## ScAu5 in P-62m
r²SCAN results
ε_2^inter(0.5 eV): 72
ε_2^inter(0.75 eV): 34
ε_2^inter(1 eV): 23
ε_2^inter(1.25 eV): 13
ε_2^inter(1.5 eV): 11
ε_2^inter(2 eV): 14

## orthorhombic Ba6SbS4 in Cmcm, orthorhombic
r²SCAN+rVV10 results
elastic stiffness C11: 67.4 GPa
elastic stiffness C12: 26.9 GPa
elastic stiffness C13: 20.9 GPa
elastic stiffness C22: 52.0 GPa
elastic stiffness C23: 25.2 GPa
elastic stiffness C33: 59.6 GPa

## rhombohedral CaMgSe2 in R3m, rhombohedral
r²SCAN results
hull distance: 109 meV atom⁻¹
crystal binding energy relative to isolated atoms: 4.00 eV/atom
density: 3.95 g cm⁻³

## monoclinic La2PdSi2 in C2/m, monoclinic
r²SCAN results
average volume of lanthanum atoms by Bader partitioning: 23.3 Å^3
average volume of palladium atoms by Bader partitioning: 23.6 Å^3
average volume of silicon atoms by Bader partitioning: 24.6 Å^3